Simulation summary

| Formula | System | Method | Total spin population on the Mo atoms [electrons] | Total spin population on the O atoms [electrons] | Total spin population on the Zn atoms [electrons] |
|---|---|---|---|---|---|
| wurtzite zinc oxide | Mo_Zn, net charge +2, S = 1 spin state, roughly trigonal (C_3v) | DD-PBE0 on HSE06 geometries | 1.62 | 0.33 | 0.06 |